Simulation summary

* W3Pt (space group Pm-3n): SCAN density of states within about 0.2 eV of the Fermi level 0.865 states/eV per atom
* CsNa2SbSe4 (space group I-42m, #121), +0.8% uniaxial strain along [100]: GGA-PBEsol volume 33.0 Å³ per atom
* Sc2Ti6AsP3 (space group Amm2, #38): GGA-PBEsol theoretical band gap 0.00 eV
* Co8Ga (space group I4/mmm, #139): GAM density of states within about 0.2 eV of the Fermi level 1.040 states/eV per atom, spin polarisation near the Fermi level -74.26 %, largest spin moment on one atom 1.772 μB